First-principles data

- Mg2Pb4TeSSe4 (space group C2/m): LDA volume 25.3 A^3/atom
- IrPt3Rh4 (space group R-3m), at 4.5 GPa: optB88-vdW volume 14.6 A^3/atom
- ScSbO4 (space group C2/m): SevenNet-l3i5 (machine-learned potential) volume 14.2 A^3/atom
- SnGe (space group C2/m): PBEsol volume 28.5 A^3/atom